Calculated properties

DFT (LDA) gives neutral interstitial P in In₃Al₅PAs₇ in Pm, No. 6 (vs. pure elements, 32 atoms/cell) (remark: doubtful: it includes the strain energy of another functional's geometry) a defect formation enthalpy ΔHf of 2.69 eV.

DFT-r2SCAN gives a neutral Cu vacancy (site 1 of 7) in Cu14ZnSn in Amm2 (48-atom cell, from the pure elements) a defect formation enthalpy ΔHf of 1.25 eV.

DFT-r2SCAN gives a neutral Ti-on-Sc antisite in ScHf2Zr4Ti in P4/mmm (32-atom cell, from the pure elements) a defect formation enthalpy ΔHf of 0.10 eV.

DFT-HSE06 gives the neutral H interstitial in Y₅Ge₃ in Fmmm, No. 69 (32-atom host supercell, Y-rich regime) (remark: doubtful: it includes the strain energy of another functional's geometry) a defect formation enthalpy ΔHf of -1.11 eV.

DFT (LDA) predicts that the neutral W vacancy (site 2 of 2) in NbW₃Si₈ in P4/mmm, No. 123 (vs. pure elements, 48 atoms/cell) (remark: doubtful: it includes the strain energy of another functional's geometry) has a defect formation enthalpy ΔHf of 3.79 eV.

DFT-HSE06 predicts that the neutral Si vacancy (next to 3 Ge, 2 Si and 5 W) in W₃MoGe₂Si₆ in C2/m, No. 12 (vs. pure elements, 36 atoms/cell) (remark: doubtful: it includes the strain energy of another functional's geometry) has a defect formation enthalpy ΔHf of 2.78 eV.

DFT-r2SCAN gives the neutral Sr vacancy in SrB₂PbO₆ in R-3, No. 148 (vs. pure elements, 40 atoms/cell) a defect formation enthalpy ΔHf of 11.57 eV.

MACE-MPA-0+D3(BJ) (machine-learned potential) predicts that the neutral H vacancy (1-fold site) in K₃PdH₅ in P4/mbm, No. 127 (vs. pure elements, 36 atoms/cell) has a defect formation enthalpy ΔHf of 0.99 eV.